{"compound": "H/Si(111) at a coverage of one H on every top-layer Si atom", "system": "etch step (*Si)SiHF2 + H2O(g) → *SiH + SiHF2(OH)(g) (H2O breaking the last Si-Si back bond), 1.15 nm² cell", "method": "rev-vdW-DF2//r²SCAN+rVV10", "remark": "not checked against measurements", "energy change on adsorption of the intact reactant (negative if bound) [eV]": -0.21, "energy of the separated products relative to the separated reactants [eV]": -0.88, "ΔE_rxn from isolated reactants to adsorbed products (before desorption) [eV]": -1.03, "energy required to desorb the volatile reaction product [eV]": 0.16}
{"compound": "OH-terminated amorphous SiO2 (4.1 OH/nm²)", "system": "reaction O-H* + Si(OMe)4 → O-Si(OMe)3* + MeOH (first ligand exchange), 1.45 nm² cell", "method": "HSE06-D3(BJ)//r²SCAN+rVV10", "remark": "not checked against measurements; one patch of a glass that a learned potential made", "energy of adsorption before reaction, with negative values for bound states [eV]": -1.37, "overall reaction energy, from separated reactants to separated products [eV]": -0.56, "energy of the separated products relative to the separated reactants, at the best site found [eV]": -1.02, "energy of reaction from isolated reactants to adsorbed products, before any product desorbs [eV]": -0.88, "energy needed to release the adsorbed product into the gas phase [eV]": 0.31}